one Ag atom on free-standing monolayer h-BN with a Stone-Wales defect (where it lands from above, in a periodic sheet of 72 atoms) was studied in r2SCAN+rVV10 (remark: the atom heals the defect), where its ε_HOMO relative to E_vac on the atom's side equals -4.52 eV and its LUMO level, with the atom-side vacuum level as zero equals -3.22 eV.

single Ta atom on freestanding 1H-MoTe₂ monolayer with an Te divacancy formed by removing the top and bottom Te atoms of one column (adatom at its adsorption site, supercell with 61 sheet atoms) was studied in HSE06+rVV10 on r2SCAN+rVV10 geometries, where its ε_HOMO relative to E_vac on the atom's side equals -4.96 eV and its LUMO level, with the atom-side vacuum level as zero equals -3.84 eV.

a single Mo atom on a free-standing 1H-MoS₂ sheet one layer thick, with one S vacancy on its upper face, stretched 2% biaxially (adsorption from the upper side, 80 sheet atoms per supercell) was studied in HSE06+rVV10 on r2SCAN+rVV10 geometries, where its ε_HOMO relative to E_vac on the atom's side equals -6.07 eV and its LUMO level, with the atom-side vacuum level as zero equals -4.61 eV.

In/1H-WSe₂ free-standing monolayer with a four-Se vacancy cluster made of two adjacent empty columns (one In atom) (adatom at its adsorption site, supercell with 77 sheet atoms) was studied in r2SCAN+rVV10, where its ε_HOMO relative to E_vac on the atom's side equals -5.03 eV and its LUMO level, with the atom-side vacuum level as zero equals -4.54 eV.

Within HSE06+rVV10 on r2SCAN+rVV10 geometries, one Ta adatom on free-standing monolayer 1T-PtSe₂ with one Pt vacancy (adsorption from the upper side, 47 sheet atoms per supercell) is found to have an ε_HOMO relative to E_vac on the atom's side of -5.07 eV and a LUMO level, with the atom-side vacuum level as zero of -4.32 eV.

Within HSE06+rVV10 on r2SCAN+rVV10 geometries, one K atom on free-standing monolayer h-BN with a four-atom hole (one N and its three neighbours) (where it lands, in a periodic sheet of 68 atoms) is found to have an ε_HOMO relative to E_vac on the atom's side of -5.97 eV and a LUMO level, with the atom-side vacuum level as zero of -4.38 eV.

single Mg atom on freestanding monolayer h-BN with a divacancy (adatom at its adsorption site, supercell with 70 sheet atoms) was studied in r2SCAN+rVV10, where its ε_HOMO relative to E_vac on the atom's side equals -5.35 eV and its LUMO level, with the atom-side vacuum level as zero equals -2.45 eV.

single Y atom on freestanding 1H-WS₂ monolayer with an S divacancy formed by removing the top and bottom S atoms of one column (adatom at its adsorption site, supercell with 79 sheet atoms) was studied in HSE06+rVV10 on r2SCAN+rVV10 geometries, where its ε_HOMO relative to E_vac on the atom's side equals -4.90 eV and its LUMO level, with the atom-side vacuum level as zero equals -3.85 eV.

Within HSE06+rVV10 on r2SCAN+rVV10 geometries, one Al atom on free-standing monolayer 1H-WSe2 with O in place of one Se of the upper face (where it lands from above, in a periodic sheet of 81 atoms) (remark: the spin state depends on the k-mesh) is found to have an ε_HOMO relative to E_vac on the atom's side of -3.82 eV and a LUMO level, with the atom-side vacuum level as zero of -3.53 eV.

Within r2SCAN+rVV10, one Pd atom on free-standing pristine monolayer 1H-MoS₂, at 6% biaxial tension (adatom at its adsorption site, supercell with 81 sheet atoms) is found to have an ε_HOMO relative to E_vac on the atom's side of -5.59 eV and a LUMO level, with the atom-side vacuum level as zero of -5.10 eV.

one Li atom on free-standing monolayer GaS with one S vacancy in the upper face (where it lands from above, in a periodic sheet of 63 atoms) was studied in HSE06+rVV10 on r2SCAN+rVV10 geometries, where its ε_HOMO relative to E_vac on the atom's side equals -4.68 eV and its LUMO level, with the atom-side vacuum level as zero equals -3.78 eV.

one Rh atom on free-standing pristine monolayer 1T-HfSe2 (where it lands, in a periodic sheet of 48 atoms) was studied in HSE06+rVV10 on r2SCAN+rVV10 geometries, where its ε_HOMO relative to E_vac on the atom's side equals -5.79 eV and its LUMO level, with the atom-side vacuum level as zero equals -4.89 eV.

Within HSE06+rVV10 on r2SCAN+rVV10 geometries, free-standing pristine h-BN monolayer with one Rh adatom (adatom at its adsorption site, supercell with 72 sheet atoms) is found to have an ε_HOMO relative to E_vac on the atom's side of -4.91 eV and a LUMO level, with the atom-side vacuum level as zero of -2.37 eV.

free-standing monolayer 1H-WS2 with a vacancy of one W and three of its S neighbours (cut from the upper face) (sheet supercell, N_atoms = 77) was studied in HSE06+rVV10 on r2SCAN+rVV10 geometries, where its highest filled level relative to the vacuum (upper face) equals -5.92 eV and its lowest empty level relative to the vacuum (upper face) equals -4.55 eV.

Within r2SCAN+rVV10, Zr single atom on pristine 1T-phase PtS₂ monolayer, free-standing (adatom at its adsorption site, supercell with 48 sheet atoms) is found to have an ε_HOMO relative to E_vac on the atom's side of -5.25 eV and a LUMO level, with the atom-side vacuum level as zero of -4.59 eV.

Within HSE06+rVV10 on r2SCAN+rVV10 geometries, one In atom on free-standing monolayer 1H-MoS2 with one S vacancy in the upper face (where it lands from above, in a periodic sheet of 80 atoms) is found to have an ε_HOMO relative to E_vac on the atom's side of -5.65 eV and a LUMO level, with the atom-side vacuum level as zero of -4.52 eV.

one Pt atom on free-standing monolayer 1T-PtSe2 with one Se vacancy in the upper face (where it lands from above, in a periodic sheet of 47 atoms) was studied in HSE06+rVV10 on r2SCAN+rVV10 geometries, where its ε_HOMO relative to E_vac on the atom's side equals -6.12 eV and its LUMO level, with the atom-side vacuum level as zero equals -4.12 eV.

one Ca atom on a free-standing trigonal-prismatic (1H) WS₂ monolayer missing one S atom from its upper face (adsorption from the upper side, 80 sheet atoms per supercell) was studied in HSE06+rVV10 on r2SCAN+rVV10 geometries, where its ε_HOMO relative to E_vac on the atom's side equals -4.84 eV and its LUMO level, with the atom-side vacuum level as zero equals -3.60 eV.

Within r2SCAN+rVV10, isolated Sn atom on free-standing monolayer h-BN with a tetravacancy (one N and its 3 neighbours removed) whose 6 rim sites are occupied by O (adatom at its adsorption site, supercell with 68 sheet atoms) is found to have an ε_HOMO relative to E_vac on the atom's side of -3.71 eV and a LUMO level, with the atom-side vacuum level as zero of -2.30 eV.

Within r2SCAN+rVV10, one gallium atom on an unsupported 1T-HfS₂ monolayer with two sulfur vacancies, one on each side, at the closest possible distance (adatom at its adsorption site, supercell with 46 sheet atoms) (remark: the spin state depends on the k-mesh) is found to have an ε_HOMO relative to E_vac on the atom's side of -4.95 eV and a LUMO level, with the atom-side vacuum level as zero of -4.84 eV.

one Mo atom on free-standing monolayer 1T-ZrS2 with two S vacancies, one in each face and as close as they can be (where it lands, in a periodic sheet of 46 atoms) was studied in r2SCAN+rVV10, where its ε_HOMO relative to E_vac on the atom's side equals -5.29 eV and its LUMO level, with the atom-side vacuum level as zero equals -5.00 eV.

one Ru atom on free-standing monolayer h-BN with a single N vacancy (where it lands from above, in a periodic sheet of 71 atoms) was studied in r2SCAN+rVV10, where its ε_HOMO relative to E_vac on the atom's side equals -4.53 eV and its LUMO level, with the atom-side vacuum level as zero equals -3.46 eV.

Within HSE06+rVV10 on r2SCAN+rVV10 geometries, free-standing monolayer 1H-MoS₂ with three empty S columns encircling one ring and one adsorbed Hf atom (adatom at its adsorption site, supercell with 75 sheet atoms) is found to have an ε_HOMO relative to E_vac on the atom's side of -5.68 eV and a LUMO level, with the atom-side vacuum level as zero of -4.78 eV.

Within HSE06+rVV10 on r2SCAN+rVV10 geometries, single chromium adatom on suspended monolayer GaSe without defects (adatom at its adsorption site, supercell with 64 sheet atoms) is found to have an ε_HOMO relative to E_vac on the atom's side of -5.40 eV and a LUMO level, with the atom-side vacuum level as zero of -3.51 eV.

Within HSE06+rVV10 on r2SCAN+rVV10 geometries, isolated Co atom on defective free-standing ML GaS (one V_S, upper face) (adsorption from the upper side, 63 sheet atoms per supercell) is found to have an ε_HOMO relative to E_vac on the atom's side of -6.25 eV and a LUMO level, with the atom-side vacuum level as zero of -3.79 eV.

Within HSE06+rVV10 on r2SCAN+rVV10 geometries, Bi single atom on pristine 1T-phase SnS₂ monolayer, free-standing (adatom at its adsorption site, supercell with 48 sheet atoms) (remark: the spin state depends on the k-mesh) is found to have an ε_HOMO relative to E_vac on the atom's side of -5.30 eV and a LUMO level, with the atom-side vacuum level as zero of -5.03 eV.

Within r2SCAN+rVV10, one Li atom on free-standing pristine monolayer GaSe (where it lands, in a periodic sheet of 64 atoms) (remark: the spin state depends on the k-mesh) is found to have an ε_HOMO relative to E_vac on the atom's side of -3.21 eV and a LUMO level, with the atom-side vacuum level as zero of -3.04 eV.

Within HSE06+rVV10 on r2SCAN+rVV10 geometries, lone molybdenum adatom on suspended monolayer 1H-WS₂ with one W vacancy and its entire first S coordination shell of six atoms also vacant (adatom at its adsorption site, supercell with 74 sheet atoms) is found to have an ε_HOMO relative to E_vac on the atom's side of -5.90 eV and a LUMO level, with the atom-side vacuum level as zero of -5.19 eV.

Within r2SCAN+rVV10, single Co atom on freestanding 1H-MoSe₂ monolayer with an Se divacancy formed by removing the top and bottom Se atoms of one column (adatom at its adsorption site, supercell with 79 sheet atoms) is found to have an ε_HOMO relative to E_vac on the atom's side of -4.80 eV and a LUMO level, with the atom-side vacuum level as zero of -4.23 eV.

Within HSE06+rVV10 on r2SCAN+rVV10 geometries, lone aluminum adatom on suspended monolayer 1H-WS₂ with one W vacancy and its entire first S coordination shell of six atoms also vacant (adatom at its adsorption site, supercell with 74 sheet atoms) is found to have an ε_HOMO relative to E_vac on the atom's side of -6.05 eV and a LUMO level, with the atom-side vacuum level as zero of -5.30 eV.

Within r2SCAN+rVV10, one indium atom on an unsupported, defect-free monolayer of 1H-MoTe₂ (adatom at its adsorption site, supercell with 63 sheet atoms) is found to have an ε_HOMO relative to E_vac on the atom's side of -3.75 eV and a LUMO level, with the atom-side vacuum level as zero of -3.59 eV.

one Ni atom on free-standing monolayer h-BN with a four-atom hole (one N and its three neighbours) (where it lands, in a periodic sheet of 68 atoms) was studied in r2SCAN+rVV10, where its ε_HOMO relative to E_vac on the atom's side equals -5.95 eV and its LUMO level, with the atom-side vacuum level as zero equals -5.26 eV.